Calculated properties

indium gallium zinc oxide [P2/m], vacancy on the O sublattice complexed with a vacancy on the O sublattice, with its cations ordered, on the O site with 2 Ga + 2 Zn neighbours at a mean 1.99 Å and the O site with 2 Ga + 2 Zn neighbours at a mean 1.99 Å, net spin 1 μB at charge +1 and 0 μB at charge 0, in a metastable form at charge +1 / DD-r2SCAN (remark: one charge is never the lowest (negative U); such values missed their lab check) / relaxation energy (charge +1, from the geometry of charge 0) 1.15 eV / Huang Rhys factor (charge +1, from the geometry of charge 0) 70 / effective phonon energy (charge +1, along the +1/0 configuration coordinate) 13 meV / relaxation energy (charge 0, from the geometry of charge +1) 1.11 eV / Huang Rhys factor (charge 0, from the geometry of charge +1) 62 / effective phonon energy (charge 0, along the +1/0 configuration coordinate) 15 meV